{"compound": "aqueous species In(C3H4N2)2(OH)(H2O)3²⁺", "system": "octahedral, singlet, ligand bound by 2 ring N, protonated at ring N ×2; ligand, in any protonation state: imidazole", "method": "B3LYP-D4/C-PCM with 12 explicit outer waters", "remark": "a structure keeps a stray imaginary mode", "mean In–N_ring bond distance [angstrom]": 2.213, "mean bond length ⟨In–OH⟩ [angstrom]": 2.129, "d_avg(In–OH₂) [angstrom]": 2.251, "number of hydrogen bonds donated to outer-sphere water molecules": 8, "number of H-bonds accepted from outer-shell waters": 2}